Formula, Space group, System, Method, Result
Sn2BiSbSe6, R3, -, r2SCAN0, strong optical absorption onset E_onset at 10 μm⁻¹ 1.972 eV; reflectance at 589 nm 34.54 %; 589 nm refractive index 3.759; Im(ñ) at 589 nm 0.569; 193 nm refractive index 1.433; Im(ñ) at 193 nm 2.551
PdGeSe3, C2/m, -, mTASK, strong optical absorption onset E_onset at 10 μm⁻¹ 2.238 eV; reflectance at 589 nm 31.98 %; 589 nm refractive index 3.587; Im(ñ) at 589 nm 0.232; 193 nm refractive index 2.289; Im(ñ) at 193 nm 1.419
alpha-cristobalite silica, -, "neutral Si vacancy (VSi), supercell of 24 atoms", DFT-PBEsol, strong optical absorption onset E_onset at 10 μm⁻¹ 1.432 eV; reflectance at 589 nm 16.51 %; 589 nm refractive index 1.078; Im(ñ) at 589 nm 0.920; 193 nm refractive index 1.640; Im(ñ) at 193 nm 0.020
SrCdH4F8, F222, -, DFT-PBEsol, strong optical absorption onset E_onset at 10 μm⁻¹ 6.650 eV; reflectance at 589 nm 3.685 %; 589 nm refractive index 1.475; Im(ñ) at 589 nm 0.000; 193 nm refractive index 1.717; Im(ñ) at 193 nm 0.109
MgAg2GeSe4, C2, -, PBE0, strong optical absorption onset E_onset at 10 μm⁻¹ 3.093 eV; reflectance at 589 nm 20.50 %; 589 nm refractive index 2.655; Im(ñ) at 589 nm 0.000; 193 nm refractive index 2.251; Im(ñ) at 193 nm 1.368
LiTiIrSn, F-43m, -, WC, strong optical absorption onset E_onset at 10 μm⁻¹ 1.530 eV; reflectance at 589 nm 58.23 %; 589 nm refractive index 5.155; Im(ñ) at 589 nm 3.388; 193 nm refractive index 1.724; Im(ñ) at 193 nm 2.267
CaMgSn2P4O16, C2/m, -, DFT-r2SCAN, strong optical absorption onset E_onset at 10 μm⁻¹ 5.580 eV; reflectance at 589 nm 6.740 %; 589 nm refractive index 1.701; Im(ñ) at 589 nm 0.000; 193 nm refractive index 1.866; Im(ñ) at 193 nm 0.243
Sr2TeSeV4O16, C2/m, -, SCAN0, strong optical absorption onset E_onset at 10 μm⁻¹ 3.877 eV; reflectance at 589 nm 13.96 %; 589 nm refractive index 2.193; Im(ñ) at 589 nm 0.000; 193 nm refractive index 2.171; Im(ñ) at 193 nm 1.017
strontium stannate, Imma, "Ba dopant on a Sr site (BaSr), 25% Ba doping", DFT-PBEsol, strong optical absorption onset E_onset at 10 μm⁻¹ 3.168 eV; reflectance at 589 nm 16.36 %; 589 nm refractive index 2.357; Im(ñ) at 589 nm 0.057; 193 nm refractive index 2.475; Im(ñ) at 193 nm 0.808
Ga6AsP5, R3, -, DFT-PBEsol, strong optical absorption onset E_onset at 10 μm⁻¹ 2.438 eV; reflectance at 589 nm 36.06 %; 589 nm refractive index 4.003; Im(ñ) at 589 nm 0.117; 193 nm refractive index 1.124; Im(ñ) at 193 nm 2.777
KNaCdSnS4, C2, -, DFT-r2SCAN, strong optical absorption onset E_onset at 10 μm⁻¹ 3.397 eV; reflectance at 589 nm 15.81 %; 589 nm refractive index 2.320; Im(ñ) at 589 nm 0.000; 193 nm refractive index 2.019; Im(ñ) at 193 nm 1.558
Cu2Ga2TeS3, C2, -, DFT-HSE06, strong optical absorption onset E_onset at 10 μm⁻¹ 2.821 eV; reflectance at 589 nm 25.69 %; 589 nm refractive index 3.045; Im(ñ) at 589 nm 0.170; 193 nm refractive index 2.645; Im(ñ) at 193 nm 1.785
BaN3Cl, P21/m, -, DFT-HSE06, strong optical absorption onset E_onset at 10 μm⁻¹ 5.858 eV; reflectance at 589 nm 8.883 %; 589 nm refractive index 1.849; Im(ñ) at 589 nm 0.000; 193 nm refractive index 2.648; Im(ñ) at 193 nm 0.855
Ag2ZnCoTeO6, C2, -, EV93, strong optical absorption onset E_onset at 10 μm⁻¹ 3.399 eV; reflectance at 589 nm 15.04 %; 589 nm refractive index 2.260; Im(ñ) at 589 nm 0.111; 193 nm refractive index 1.696; Im(ñ) at 193 nm 1.103
CsNa2CuO2, Fmmm, -, DFT-r2SCAN, strong optical absorption onset E_onset at 10 μm⁻¹ 3.298 eV; reflectance at 589 nm 12.24 %; 589 nm refractive index 2.076; Im(ñ) at 589 nm 0.000; 193 nm refractive index 1.504; Im(ñ) at 193 nm 1.131
Heusler TiFe2Sn, -, -, DFT-r2SCAN, strong optical absorption onset E_onset at 10 μm⁻¹ 1.078 eV; reflectance at 589 nm 60.47 %; 193 nm refractive index 1.798
InAlO3, Cmc21, -, DD-r2SCANH, strong optical absorption onset E_onset at 10 μm⁻¹ 6.621 eV; reflectance at 589 nm 6.754 %; 589 nm refractive index 1.702; Im(ñ) at 589 nm 0.000; 193 nm refractive index 1.987; Im(ñ) at 193 nm 0.113
RaAlSiH, P3m1, -, SCAN0, strong optical absorption onset E_onset at 10 μm⁻¹ 2.416 eV; reflectance at 589 nm 32.96 %; 589 nm refractive index 3.696; Im(ñ) at 589 nm 0.002; 193 nm refractive index 1.340; Im(ñ) at 193 nm 2.199
Cu2CdGeSeS3, Cm, -, DFT-HSE06, strong optical absorption onset E_onset at 10 μm⁻¹ 2.435 eV; reflectance at 589 nm 25.51 %; 589 nm refractive index 3.013; Im(ñ) at 589 nm 0.273; 193 nm refractive index 2.633; Im(ñ) at 193 nm 1.567
Bi2SnO5, Cmc21, -, DFT-PBEsol, strong optical absorption onset E_onset at 10 μm⁻¹ 2.854 eV; reflectance at 589 nm 21.70 %; 589 nm refractive index 2.740; Im(ñ) at 589 nm 0.100; 193 nm refractive index 2.533; Im(ñ) at 193 nm 1.584
copper zinc germanium selenide, Fmm2, -, DFT-r2SCAN, strong optical absorption onset E_onset at 10 μm⁻¹ 1.246 eV; reflectance at 589 nm 24.27 %; 589 nm refractive index 2.725; Im(ñ) at 589 nm 0.720; 193 nm refractive index 2.368; Im(ñ) at 193 nm 1.700
Au2GeO3, Cc, -, TM, strong optical absorption onset E_onset at 10 μm⁻¹ 2.652 eV; reflectance at 589 nm 21.71 %; 589 nm refractive index 2.729; Im(ñ) at 589 nm 0.197; 193 nm refractive index 1.762; Im(ñ) at 193 nm 1.229
wurtz-stannite Ag2HgGeS4, -, -, DFT-r2SCAN, strong optical absorption onset E_onset at 10 μm⁻¹ 2.280 eV; reflectance at 589 nm 25.14 %; 589 nm refractive index 2.962; Im(ñ) at 589 nm 0.359; 193 nm refractive index 2.194; Im(ñ) at 193 nm 1.423
SrCaZr2O6, Pmn21, -, MS0, strong optical absorption onset E_onset at 10 μm⁻¹ 4.863 eV; reflectance at 589 nm 12.64 %; 589 nm refractive index 2.103; Im(ñ) at 589 nm 0.000; 193 nm refractive index 2.429; Im(ñ) at 193 nm 1.097